DFT results

1. OH-terminated m-HfO2(-111) (terminal OH: 2.3 nm⁻², bridging OH: 2.3 nm⁻²), surface Hf atom (bonded to 6 O and H, and to C of the adsorbate; 1.8 Å below the adsorbate-free surface's top heavy atom) beside intact adsorbed AlMe2(OiPr), coverage 0.76 per nm²: r2SCAN+rVV10 shortest bond length Hf-O 2.06 Å, longest bond length Hf-O 2.27 Å, bond length Hf-H 2.30 Å, bond length Hf-C (to the adsorbate) 2.55 Å